## amorphous HfO2 with 6.7 OH/nm², reaction O-H* + Hf(OtBu)4 → O-Hf(OtBu)3* + tBuOH (Hf(OtBu)4 = tetrakis(tert-butoxo)hafnium) at a full inhibitor layer of acetylacetone (enol) (bound by Hacac + OH* → C5H7O2* + H2O; 3.3 per nm²), less one molecule per cell,, supercell area of 1.19 nm²
optB88-vdW//r2SCAN+rVV10 results
remark: not checked against measurements; a surface atom is drawn up, over an unknown barrier; an unconfirmed saddle; crowded by its periodic images; one patch of a glass that a learned potential made
E_a from the adsorbed state: 1.86 eV

## a-Si3N4 with 4.3 NH2/nm² and 4.3 NH/nm², reaction N-H* + Hf(MeCp)2Me2 → N-Hf(MeCp)2Me* + CH4 (Hf(MeCp)2Me2 = dimethylbis(methylcyclopentadienyl)hafnium) at a full inhibitor layer of acetic acid (bound by AcOH + NH2* → C2H3O2* + NH3; 4.3 per nm²), less one molecule per cell,, supercell area of 1.16 nm²
rev-vdW-DF2//r2SCAN+rVV10 results
remark: not checked against measurements; crowded by its periodic images; its edge-sharing tetrahedra may be unusually reactive; one patch of a glass that a learned potential made; the slab has a lower form
E_a from the adsorbed state: 1.87 eV

## Si0.5Ge0.5(001)-(2×1) at the Si in-plane lattice parameter (ε = −2.0%), otherwise clean, reaction GeH2* → GeH* + H* (decomposition of an adsorbed fragment; the group's H moves to a surface Ge atom that is bonded to its site) bridging neighbouring atoms of two dimers in one row (Si and Si), surface supercell of 2.36 nm²
RPBE//r2SCAN+rVV10 results
remark: r2SCAN+rVV10 missed its lab check on barriers; a state with two lone dangling bonds may have a lower, spin-polarized form; one random arrangement of the alloy
activation barrier: 0.85 eV

## SiO2 (amorphous, Si-CH3 surface density 4.1/nm²), reaction aniline → NHPh* + H* (by N-H scission, opening one of the surface's Si-O bonds), supercell area of 1.45 nm²
ωB97M-V//r2SCAN+rVV10 results
remark: r2SCAN+rVV10 missed its lab check on barriers; may include the release of crowding strain; one patch of a glass that a learned potential made; the saddle covers only part of the step; the slab may have a lower form
E_a from the adsorbed state: 1.33 eV
TS energy relative to separated reactants: 0.41 eV

## F-terminated Si(111) (one F per surface Si atom), etch step (*Si)2SiF2 + H2O(g) → (*Si)SiF2(OH) + *SiH (H2O breaking the Si-Si back bond; once the site has reacted with 1 F2), in-plane cell area of 1.15 nm²
HSE06-D3(BJ)//r2SCAN+rVV10 results
remark: r2SCAN+rVV10 missed its lab check on barriers; a higher saddle may lie on the way; an adsorbed atom starts beneath the surface; the saddle covers only a later part of the step
energy barrier from the adsorbed reactants to the transition state: 0.89 eV
barrier height relative to the separated reactants: 0.61 eV
overall activation barrier ΔE‡ (largest uphill difference between any state and a subsequent one): 0.89 eV

## bare TiN(100), reaction Sn(NMe2)4 → Sn(NMe2)3* + NMe2* (dissociative adsorption), 1.16 nm² cell
r2SCAN+rVV10 results
remark: this method missed its lab check on barriers; no saddle was found
E_a (relative to the path's starting point): 0.00 eV

## amorphous ZrO2 network, reaction Zr-O + H2O → Zr-OH + H-O of one molecule with one Zr-O bond, for one representative 2.02 Å Zr–O bond, attacked Zr coordinated by 7 O, leaving O by 3 Zr, at 107° and 145° to the breaking bond
r2SCAN+rVV10 results
remark: barely checked against measurements; a learned potential made the glass; other bonds change too; probably about 0.2 eV too low, to judge by coupled cluster on molecules; the search is unsure in glasses with a metal; includes the molecule's move from another atom, where it may react more easily; the attacked bond doesn't fully break
energy barrier relative to the most stable pre-reaction complex at the bond: 0.81 eV

## bare Mo(110), reaction MoOCl4 → MoCl4* + O* at a full inhibitor layer of aniline (bound by aniline → C6H6N* + ½ H2; 2.6 per nm²), 1.54 nm² cell
rev-vdW-DF2//r2SCAN+rVV10 results
remark: not checked against measurements; from a constrained structure, not a true saddle; the adsorbed precursor is ionized, so this holds only at about one per cell
E_a from the adsorbed state: 1.66 eV